bare Si(100), with buckled dimers (p(2×2)), surface Si atom (bonded to 3 Si, and to C of the adsorbate; 0.5 Å below the adsorbate-free surface's top heavy atom) beside reacted CF3COOH (split into C2F3O2 (on Si) and H (on Si)), coverage 0.85 per nm² by r²SCAN ΔSCF on r²SCAN+rVV10 geometries (remark: other products may be lower) -> Si 2p3/2 binding energy (referenced to the vacuum level of the adsorbate-free surface, calibrated to one measured line) 104.15 eV, ΔBE(Si 2p3/2) vs. the substrate peak -0.09 eV, ΔBE_initial(Si 2p3/2) vs. substrate peak -0.17 eV, screening component of the substrate-referenced silicon 2p3/2 binding-energy shift 0.08 eV
hydroxylated α-cristobalite SiO2(101) (single silanols, 4.9 OH/nm²), surface Si atom (bonded to 3 O, and to O of the adsorbate; 1.4 Å below the adsorbate-free surface's top heavy atom) beside the adsorbed product of the step OH* + CF3COOH → O2CCF3* + H2O, areal coverage of 0.61 per square nanometer by PBEsol ΔSCF on r²SCAN+rVV10 geometries (remark: its lab check passed, but had no case like this; the product may have lower forms) -> Si 2p3/2 binding energy (referenced to the vacuum level of the adsorbate-free surface, calibrated to one measured line) 108.80 eV, ΔBE(Si 2p3/2) vs. the substrate peak 0.40 eV